{"formula": "H₂O adsorption on fluorinated rutile-phase TiO₂(110) (5.2 F_t and 5.2 F_br per nm²)", "case": "molecular adsorption, coverage 0.87 nm⁻²", "xc": "RPA+rSE@PBEsol//r²SCAN+rVV10", "remark": "not checked against measurements; depends on the slab's thickness; the surface is metastable, as it has a lower form", "E_slab+ads − E_slab − E_ads,free [eV]": -0.52}
{"formula": "SiH₃(NiPr₂)/(2×2)-O/Ir(111) with a quarter monolayer of fcc-site O", "case": "molecular adsorption, coverage 0.98 nm⁻²", "xc": "r²SCAN+rVV10", "remark": "not checked against measurements; at best metastable, as a reacted form is lower in r2SCAN+rVV10", "E_slab+ads − E_slab − E_ads,free [eV]": -0.96}
{"formula": "Ni(iPr-amd)2 adsorbed on Al/Ni-terminated NiAl(110) precovered with 21.9 Ni per nm²", "case": "1.64 nm² cell, iPr-amd: N,N'-diisopropylacetamidinate", "xc": "optB88-vdW//rev-vdW-DF2", "remark": "the same calculation in rev-vdW-DF2 missed its lab check on clean surfaces", "chemisorption or physisorption energy (negative if bound) [eV]": -3.94}
{"formula": "NO adsorbed on Mo/N-terminated β-Mo2N(001)", "xc": "RPBE//rev-vdW-DF2", "remark": "the same calculation in rev-vdW-DF2 missed its lab check", "chemisorption or physisorption energy (negative if bound) [eV]": -2.82, "ΔEf (vs. NH₃(g), H₂O(g), H₂(g)) [eV]": 1.27}
{"formula": "H₂ on fluorinated bixbyite In₂O₃(111) (10.1 F/nm²)", "case": "molecular adsorption, coverage 0.56 nm⁻²", "xc": "RPBE-D3//r²SCAN+rVV10", "remark": "not checked against measurements; one of several forms of this termination", "E_slab+ads − E_slab − E_ads,free [eV]": -0.08}
{"formula": "NMe3 adsorbed on amorphous Si3N4 with 4.3 NH2 and 4.3 NH per nm²", "case": "molecular adsorption, coverage 0.86 nm⁻²", "xc": "RPBE-D3//r²SCAN+rVV10", "remark": "not checked against measurements; one small patch, and a learned potential made the glass; the surface is metastable, as it has a lower form", "E_slab+ads − E_slab − E_ads,free [eV]": -0.56}
{"formula": "SiH₂I₂ on Si-terminated HfSi(210) (b < c < a setting)", "xc": "optB88-vdW//rev-vdW-DF2", "remark": "the same calculation in rev-vdW-DF2 missed its lab check; some starts fell apart, so it may be short-lived", "chemisorption or physisorption energy (negative if bound) [eV]": -2.00, "ΔEf (vs. HI(g), SiH₄(g), H₂(g)) [eV]": -3.37}
{"formula": "NO adsorbed on N-terminated ε-TaN(10-11)", "xc": "rev-vdW-DF2", "remark": "this method missed its lab check", "chemisorption or physisorption energy (negative if bound) [eV]": -4.41, "ΔEf (vs. NH₃(g), H₂O(g), H₂(g)) [eV]": -0.19}